DFT results

SevenNet-l3i5 (machine-learned potential) gives CsLiTeO<sub>4</sub> (F-43m) an E<sub>f</sub> of -1.43 eV/atom.
PBEsol predicts that Nb<sub>2</sub>W<sub>2</sub>RuC<sub>5</sub> (P3m1) has a lowest q = 0 optical phonon frequency ν<sub>opt</sub> (minus sign if imaginary) of 84.73 cm-1, a ρ<sub>ab</sub> (phonon-limited, 300 K) of 23.68 μΩ·cm, a phonon contribution to the c-axis resistivity at room temperature of 275.9 μΩ·cm, a dimensionless electron–phonon coupling λ<sub>el</sub>-ph of 0.329 and an electronic MFP λ<sub>e</sub> (T = 300 K) of 5.365 nm.
DD-r²SCANH gives FrCdCl<sub>3</sub> (P6<sub>3</sub>/mmc) a theoretical smallest valence-to-conduction band gap at the same k-point of 6.878 eV.
PBEsol predicts that Be<sub>3</sub>Cd<sub>3</sub>SeTe<sub>5</sub> (P3m1) has an elastic constant C<sub>13</sub> of 30.99 GPa, an elastic constant C<sub>33</sub> of 113.8 GPa, an elastic constant C<sub>44</sub> of 16.16 GPa, a Poisson's ratio ν<sub>H</sub> in the Hill approximation of 0.324, a polycrystalline longitudinal elastic wave velocity v<sub>l</sub> of 3.640 km/s and an aggregate shear-wave velocity V<sub>S</sub> of 1.858 km/s.
r²SCAN+SOC gives AuCu4Pd (F-43m) an E<sub>f</sub> of -0.04 eV/atom.
rigid-ion Morse (force field) predicts that rock-salt BaO (Fm-3m) (+1% biaxial strain parallel to (110), zero out-of-plane strain) has a strain energy per atom of 1.683 meV/atom and an average in-plane stress (tensile positive) of 1.266 GPa.
GLLB-SC gives BaSrH<sub>3</sub>Cl (C2/m) (remark: doubtful) an average electron effective mass of 0.63 m_e.
HSE06 gives ordered Sr<sub>0.5</sub>Ca<sub>0.5</sub>S (R-3m) a theoretical band-gap energy of 3.42 eV.